Calculated properties

Crystal	Space group	Case	lab value	Method	Remark	Result
Fr2CsH3	I4/mmm	-	-	r2SCAN+D3(BJ)-ATM	-	V/N 33.0 Å³ per atom
MgRb2C2O6	R-3m, No. 166	-	-	r²SCAN	-	minimum optical phonon frequency ω_min at the Γ point (imaginary modes negative) 79.69 cm-1; average lattice thermal conductivity at 300 K 1.899 W/m·K; κ_lat ⊥ c at 300 K 2.333 W/m·K; κph ∥ c at 300 K 1.030 W/m·K; mean κ_lat of the monoisotopic crystal at T = 300 K 1.908 W/m·K
PNO	Cc, No. 9	-	-	PET-MAD-S 1.6 (machine-learned potential)	without LO-TO splitting	highest optical phonon frequency at Γ 1262 cm-1
Zn3Pd3Mg5Lu	Imm2, No. 44	-	-	GGA-PBEsol	-	mass per unit volume 6.637 g cm⁻³; avg. NN distance rNN 2.753 Å; unit cell dimension a 4.595 Å; cell parameter along the b axis 13.70 Å; c-axis lattice parameter 6.452 Å; mean distance between the lutetium site and the 8 closest atoms 2.859 Å
FePTe	P21/c, No. 14	-	-	MACE-MPA-0 (machine-learned potential)	-	heat of formation -0.29 eV/atom
InScSb2Se2Te4	Pm, No. 6	-	-	DFT-LDA	doubtful: it includes the strain energy of another functional's geometry	heat of formation -0.49 eV/atom
Ag3PO4	R3c, No. 161	-	Ag3PO4 (P-43n): formation enthalpy = -1005 kJ/mol, or -1.302 eV/atom (298 K)	r²SCAN	-	heat of formation -1.22 eV/atom
ZrIrRhIn	I-4m2	-	-	MACE-MPA-0 (machine-learned potential)	-	elastic constant C44 102.4 GPa; νH 0.325; aggregate compressional wave velocity VP 4.867 km/s; polycrystalline transverse sound velocity 2.479 km/s; Debye temperature from elastic constants 319.8 K
Nb7TaHf	Cm, No. 8	-	-	SG4	-	V/N 17.9 Å³ per atom
HfSe3	P21/m, No. 11	under biaxial strain of -1.5% in the (001) plane	-	rVV10	-	V/N 23.9 Å³ per atom
Zn2Au4YLa5	I4mm, No. 107	-	-	HSE	-	calculated energy band gap 0.00 eV
β-ZrSi	Cmcm, No. 63	under biaxial strain of +2% in the (010) plane	unstrained ZrSi (B27, Pnma): band gap = 0 eV (metallic, no gap)	HISS	-	calculated energy band gap 0.00 eV
ZrSnO4	Cmmm	at 4 GPa	-	QSGW	-	calculated energy band gap 5.31 eV
Bi2Ti4O11	C2/m	-	-	GGA-PBEsol	-	minimum optical phonon frequency ω_min at the Γ point (imaginary modes negative) -25.64 cm-1
Cu2Na4RbCsS4	Cmmm, No. 65	-	-	evGW0@r2SCAN	-	calculated energy band gap 3.93 eV
Zn4Ag4Ge	I4/mmm	-	-	GGA-PBEsol	-	minimum optical phonon frequency ω_min at the Γ point (imaginary modes negative) 57.64 cm-1
InAlS3	R3m	+2.25% biaxial strain in the (0001) plane, other dimensions held	-	M08-SO	-	calculated minimum direct band gap 4.901 eV
WNbS2Se2	P3m1	-	-	DFT-LDA	-	calculated energy band gap 0.00 eV
ZnSiN2	P3m1, No. 156	pressure: 6 GPa	-	PBEsol on HSE06 bands with spin–orbit coupling	-	μn (directional avg., T = 300 K) 502.3 cm²/(V s); electron mobility in the ab plane at 300 K 532.1 cm²/(V s); c-axis electron mobility at 300 K 442.9 cm²/(V s); Tr(μh)/3 at T = 300 K 33.09 cm²/(V s); μh,ab (300 K) 42.97 cm²/(V s); μh along c at 300 K 13.32 cm²/(V s)
chalcopyrite MgSiAs2	-	under biaxial strain of +3% in the (001) plane	-	DFT-LDA	-	V/N 23.1 Å³ per atom
CaO2	Cmcm, No. 63	-	-	r2SCAN0	-	calculated minimum direct band gap 6.186 eV
ScCu2Si2	I4/mmm	-	-	r²SCAN	-	heat of formation -0.53 eV/atom
NbTa2Mo3C6	P-3m1, No. 164	-	-	PET-OMAD-S (machine-learned potential)	-	GH 149.4 GPa; E_VRH 387.2 GPa; elastic constant C11 507.7 GPa; elastic constant C12 207.7 GPa; elastic constant C13 239.0 GPa; elastic constant C33 459.5 GPa
Zn2SiO4	Cmmm	-	-	r²SCAN	doubtful	direction-averaged hole mass mh (harmonic mean) 1.188 m_e